Computed values

| compound | symmetry | case | method | remark | result |
|---|---|---|---|---|---|
| w-AlN | - | $\mathrm{O_{N}}$, net spin moment: 1 μB for charge 0, 0 μB for charge -1 | HSE | one charge is never the lowest (negative U) | (0/−) defect level above the top of the valence band 4.95 eV; (0/−) defect level below the bottom of the conduction band 0.64 eV |
| ZrSiO$_4$ | No. 141 | $\mathrm{As_{i}}$ | HSE | a lower state may be missing; the host's gap may be too narrow; this method missed its lab check | (+/−) defect level above the top of the valence band 4.01 eV; (+/−) defect level below the bottom of the conduction band 2.44 eV; (−/3−) defect level above the top of the valence band 5.11 eV; (−/3−) defect level below the bottom of the conduction band 1.35 eV |
| ZrHfO$_4$ | No. 7 | $\mathrm{V_{O}}$–$\mathrm{H_{i}}$ center, at an O site coordinated by 2 Hf and 1 Zr (mean distance 2.11 Å), magnetic moment 1 μB in charge state +2 and 0 μB in charge state +1, metastable configuration in charge state +1 | DD-r2SCAN | one charge is never the lowest (negative U); the pair isn't bound at some charges | (2+/+) defect level above the top of the valence band 4.52 eV; (2+/+) defect level below the bottom of the conduction band 1.81 eV |
| c-In$_2$O$_3$ | - | $\mathrm{Ag_{In}}$, In site surrounded by 6 O atoms averaging 2.19 Å away, m$_{tot}$(q = +1) = 1 μB, m$_{tot}$(q = 0) = 0 μB, q = +1 not in its ground-state configuration | DD-r2SCAN | - | (+/0) defect level above the top of the valence band 1.11 eV; (+/0) defect level below the bottom of the conduction band 2.41 eV |